First-principles data

Task: estimate the LDA result for HfGe2SiO8 (Pmmm) (under uniaxial strain of +1.5% in the [001] direction).
Answer: CBM effective mass 0.33 m₀

Task: estimate the LDA result for wurtzite aluminum antimonide (biaxial ε∥ = +1.5%, (0001) plane).
Answer: CBM effective mass 0.14 m₀
In experiments on unstrained AlSb (F-43m), the electron mass is 0.3 m_e (optical).

Task: estimate the r2SCAN result for H2ZnSO5 (P-1) (-1.2% biaxial strain in the (100) plane).
Answer: CBM effective mass 0.49 m₀

Task: estimate the PBEsol result for ZrSnS4 (Pc) (remark: doubtful: the gap is so narrow that the bands may be inverted).
Answer: CBM effective mass 0.57 m₀

Q: What does PBE give for the lead lanthanum tantalum oxide Pb2LaTaO6 (Amm2)?
A: The CBM effective mass is 0.56 m₀.

Q: What does rSCAN give for Ge2Bi2Te5 (R3m) (biaxial ε∥ = +1.5%, (0001) plane)?
A: The CBM effective mass is 0.32 m₀.

Q: What does PBEsol give for the gallium aluminum arsenide Ga4AlAs5 (I-4)?
A: The CBM effective mass is 0.04 m₀.

Q: What does PBE give for the strontium tin zirconium oxide Sr2SnZrO6 (P4/mmm)?
A: The CBM effective mass is 0.31 m₀.

Task: estimate the AM05+U result for the calcium tin titanium oxide Ca2SnTiO6 (P4/mmm) (remark: doubtful).
Answer: CBM effective mass 0.72 m₀

Q: What does PBE give for GeSi2N4 (Pm) (biaxial ε∥ = -2%, (001) plane)?
A: The CBM effective mass is 0.41 m₀.

Q: What does PBEsol give for a sheet of Bi2S3 (+1% biaxial strain in its plane)?
A: The CBM effective mass is 0.22 m₀.

Q: What does r2SCAN give for Föppl-structure lithium peroxide?
A: The CBM effective mass is 0.88 m₀.